Calculated properties

## phosphosilicate glass (PSG) with P:Si = 1:8 (Si32P4O74 model), reaction P=O + H2O → P(OH)-OH of one molecule with one P=O bond, at one 1.45 Å bond picked as typical, with the attacked P bonded to O at 1.45, O at 1.57, O at 1.57 and O at 1.58 Å, and the double bond's O to 1 P
PBE0-D3(BJ) on r²SCAN+rVV10 geometries results
remark: not checked against measurements; the glass is a bond-switching model
insertion energy of the intact molecule from the gas phase to a site beside the bond in the empty glass: -0.41 eV

## porous methylated silica glass (SiCOH) containing two CH3 groups per three Si (modeled by Si27C18O45H54), reaction Si-O + HF → Si-F + H-O of one molecule with one Si-O bond, at one 1.62 Å bond picked as typical, with the attacked Si bonded to 3 O and 1 C, and the leaving O to 2 Si at an angle of 139° to the bond
r²SCAN on r²SCAN+rVV10 geometries results
remark: not checked against measurements; the glass is a bond-switching model
insertion energy of the intact molecule from the gas phase to a site beside the bond in the empty glass: -0.41 eV

## fluorinated silica glass (SiOF) at 7 at.% F (simulated as Si36F8O68), reaction Si-F + NH3 → Si-NH2 + HF of one molecule with one Si-F bond, at one 1.58 Å bond picked for a low transition state, with the attacked Si bonded to F at 1.58, O at 1.60, O at 1.61 and O at 1.62 Å, and the leaving F to Si at 1.58 Å, the 2nd of 2 such
PBE0-D3(BJ) on r²SCAN+rVV10 geometries results
remark: not checked against measurements; the glass is a bond-switching model
insertion energy of the intact molecule from the gas phase to a site beside the bond in the empty glass: -0.46 eV

## SiCO glass without hydrogen (carbon content 9 at.%, represented by Si42C10O64), reaction Si-C + H2O → Si-OH + H-C of one molecule with one Si-C bond, at one 2.05 Å bond picked for a low transition state, with the attacked Si bonded to 2 O and 2 C, and the leaving C to 4 Si at angles of 100°, 101° and 113° to the bond
r²SCAN on r²SCAN+rVV10 geometries results
remark: not checked against measurements; the glass is a bond-switching model
insertion energy of the intact molecule from the gas phase to a site beside the bond in the empty glass: -0.25 eV

## non-crystalline SiC hydrogenated to 42 at.% H (cell formula Si40C44H60), reaction Si-Si + HCl → Si-Cl + H-Si of one molecule with one Si-Si bond, at one 2.4 Å bond picked as typical, with the attacked Si bonded to 1 H, 1 C and 2 Si, and the leaving Si to 3 C and 1 Si at angles of 89°, 111° and 119° to the bond
PBE0-D3(BJ) on r²SCAN+rVV10 geometries results
remark: not checked against measurements; the glass is a bond-switching model
insertion energy of the intact molecule from the gas phase to a site beside the bond in the empty glass: -0.25 eV

## a-SiCN:H with 39 at.% H (modeled as Si36N22C28H54), reaction Si-CH3 + H2S → Si-SH + CH4 of one molecule with one Si-CH3 bond, at one 1.87 Å bond picked for a low transition state, with the attacked Si bonded to 1 N and 3 C, and the leaving C to 3 H and 1 Si at angles of 111°, 111° and 112° to the bond
rev-vdW-DF2 on r²SCAN+rVV10 geometries results
remark: not checked against measurements; the glass is a bond-switching model
insertion energy of the intact molecule from the gas phase to a site beside the bond in the empty glass: -0.28 eV

## Al3O3N (amorphous), reaction Al-N + H2O → Al-OH + H-N of one molecule with one Al-N bond, at one 1.78 Å bond picked as typical, with the attacked Al bonded to 2 O and 2 N, and the leaving N to 4 Al at angles of 94°, 110° and 116° to the bond
PBE0-D3(BJ) on r²SCAN+rVV10 geometries results
remark: not checked against measurements; a learned potential made the glass; other bonds change too; the search is unsure in glasses with a metal
insertion energy of the intact molecule from the gas phase to a site beside the bond in the empty glass: 0.34 eV

## amorphous Al2O3, reaction Al-O + NH3 → Al-NH2 + H-O of one molecule with one Al-O bond, at one 1.83 Å bond picked for a low transition state, with the attacked Al bonded to 5 O, and the leaving O to 3 Al at angles of 118° and 148° to the bond
r²SCAN+rVV10 results
remark: not checked against measurements; a learned potential made the glass; other bonds change too; the search is unsure in glasses with a metal; includes a lasting rearrangement of the glass
insertion energy of the intact molecule from the gas phase to a site beside the bond in the empty glass: -0.46 eV

## a-SiOCN (11 at.% H, Si40O40N18C10H14 supercell), reaction Si-N + NH3 → Si-NH2 + H-N of one molecule with one Si-N bond, at one 1.73 Å bond picked as typical, with the attacked Si bonded to 2 O, 1 N and 1 C, and the leaving N to 3 Si at angles of 116° and 118° to the bond
r²SCAN on r²SCAN+rVV10 geometries results
remark: not checked against measurements; the glass is a bond-switching model
insertion energy of the intact molecule from the gas phase to a site beside the bond in the empty glass: -0.41 eV

## Si44N62H26 supercell representing amorphous SiN:H with 20 at% H, reaction Si-N + CH3OH → Si-OCH3 + H-N of one molecule with one Si-N bond, at one 1.79 Å bond picked for a low transition state, with the attacked Si bonded to 1 H and 3 N, and the leaving N to 1 H and 2 Si at angles of 119° and 126° to the bond
r²SCAN on r²SCAN+rVV10 geometries results
remark: not checked against measurements; the glass is a bond-switching model; includes a lasting rearrangement of the glass
insertion energy of the intact molecule from the gas phase to a site beside the bond in the empty glass: 0.16 eV

## carbon-bridged OSG (SiCOH) with bridging CH2:O = 1:3 (model Si32C16O48H32), reaction Si-O + H2O → Si-OH + H-O of one molecule with one Si-O bond, at one 1.63 Å bond picked for a low transition state, with the attacked Si bonded to 3 O and 1 C, and the leaving O to 2 Si at an angle of 138° to the bond
r²SCAN on r²SCAN+rVV10 geometries results
remark: not checked against measurements; the glass is a bond-switching model
insertion energy of the intact molecule from the gas phase to a site beside the bond in the empty glass: -0.36 eV

## BPSG with an atomic ratio B:P:Si = 3:2:14 (modeled as Si28B6P4O75), reaction B-O + H2O → B-OH + H-O of one molecule with one B-O bond, at one 1.36 Å bond picked for a low transition state, with the attacked B bonded to 3 O, and the leaving O to 1 B and 1 Si at an angle of 160° to the bond
PBE0-D3(BJ) on r²SCAN+rVV10 geometries results
remark: not checked against measurements; the glass is a bond-switching model
insertion energy of the intact molecule from the gas phase to a site beside the bond in the empty glass: -0.52 eV

## a-SiBCN (8 at.% H, Si28B24N54C8H10 supercell), reaction Si-N + H2O → Si-OH + H-N of one molecule with one Si-N bond, at one 1.74 Å bond picked as typical, with the attacked Si bonded to 4 N, and the leaving N to 1 B and 2 Si at angles of 116° and 121° to the bond
PBE0-D3(BJ) on r²SCAN+rVV10 geometries results
remark: not checked against measurements; the glass is a bond-switching model; other bonds change too; this glass's gap and easiest reactions may be those of defects
insertion energy of the intact molecule from the gas phase to a site beside the bond in the empty glass: 0.07 eV

## silicon-rich hydrogenated amorphous silicon nitride (SiN:H) with 13% H (modelled as Si52N56H16), reaction Si-H + H2O → Si-OH + H2 of one molecule with one Si-H bond, at one 1.48 Å bond picked as typical, with the attacked Si bonded to 1 H, 2 N and 1 Si, and the leaving H to 1 Si
r²SCAN+rVV10 results
remark: not checked against measurements; the glass is a bond-switching model
insertion energy of the intact molecule from the gas phase to a site beside the bond in the empty glass: -0.16 eV

## GeO2 (amorphous), reaction Ge-O + HF → Ge-F + H-O of one molecule with one Ge-O bond, at one 1.77 Å bond picked for a low product, with the attacked Ge bonded to 4 O, and the leaving O to 2 Ge at an angle of 114° to the bond
r²SCAN+rVV10 results
remark: not checked against measurements; a learned potential made the glass
insertion energy of the intact molecule from the gas phase to a site beside the bond in the empty glass: -0.46 eV

## organosilicate glass (SiCOH) with one methyl group to three Si (modelled as Si30C10O55H30), reaction Si-CH3 + HF → Si-F + CH4 of one molecule with one Si-CH3 bond, at one 1.83 Å bond picked as typical, with the attacked Si bonded to 3 O and 1 C, and the leaving C to 3 H and 1 Si at angles of 110°, 110° and 112° to the bond
PBE0-D3(BJ) on r²SCAN+rVV10 geometries results
remark: not checked against measurements; the glass is a bond-switching model
insertion energy of the intact molecule from the gas phase to a site beside the bond in the empty glass: -0.41 eV

## Si4O5N2 (amorphous), reaction Si-O + HF → Si-F + H-O of one molecule with one Si-O bond, at one 1.64 Å bond picked for a low transition state, with the attacked Si bonded to 3 O and 1 N, and the leaving O to 2 Si at an angle of 125° to the bond
rev-vdW-DF2 on r²SCAN+rVV10 geometries results
remark: not checked against measurements; a learned potential made the glass
insertion energy of the intact molecule from the gas phase to a site beside the bond in the empty glass: -0.22 eV

## amorphous Si44O66 cell representing SiOₓ at x = 1.5, reaction Si-O + HF → Si-F + H-O of one molecule with one Si-O bond, at one 1.63 Å bond picked as typical, with the attacked Si bonded to 3 O and 1 Si, and the leaving O to 2 Si at an angle of 137° to the bond
PBE0-D3(BJ) on r²SCAN+rVV10 geometries results
remark: not checked against measurements; the glass is a bond-switching model
insertion energy of the intact molecule from the gas phase to a site beside the bond in the empty glass: -0.45 eV

## Ta2O5 (amorphous), reaction Ta-O + NH3 → Ta-NH2 + H-O of one molecule with one Ta-O bond, at one 1.92 Å bond picked for a low product, with the attacked Ta bonded to 5 O, and the leaving O to 2 Ta at an angle of 153° to the bond
PBE0-D3(BJ) on r²SCAN+rVV10 geometries results
remark: not checked against measurements; a learned potential made the glass; the search is unsure in glasses with a metal
insertion energy of the intact molecule from the gas phase to a site beside the bond in the empty glass: -0.80 eV

## amorphous SiO2 of low density, reaction Si-O + HF → Si-F + H-O of one molecule with one Si-O bond, at one 1.62 Å bond picked for a low transition state, with the attacked Si bonded to 4 O, and the leaving O to 2 Si at an angle of 129° to the bond
r²SCAN+rVV10 results
remark: not checked against measurements; the glass is a bond-switching model
insertion energy of the intact molecule from the gas phase to a site beside the bond in the empty glass: -0.37 eV

## Si2N2O (amorphous), reaction Si-O + HBr → Si-Br + H-O of one molecule with one Si-O bond, at one 1.6 Å bond picked as typical, with the attacked Si bonded to 3 O and 1 N, and the leaving O to 2 Si at an angle of 145° to the bond
rev-vdW-DF2 on r²SCAN+rVV10 geometries results
remark: not checked against measurements; a learned potential made the glass; other bonds change too
insertion energy of the intact molecule from the gas phase to a site beside the bond in the empty glass: 2.76 eV

## Si30B8O72 model of borosilicate glass with four B for every 15 Si, reaction B-O + H2O → B-OH + H-O of one molecule with one B-O bond, at one 1.36 Å bond picked as typical, with the attacked B bonded to 3 O, and the leaving O to 1 B and 1 Si at an angle of 150° to the bond
PBE0-D3(BJ) on r²SCAN+rVV10 geometries results
remark: not checked against measurements; the glass is a bond-switching model
insertion energy of the intact molecule from the gas phase to a site beside the bond in the empty glass: -0.47 eV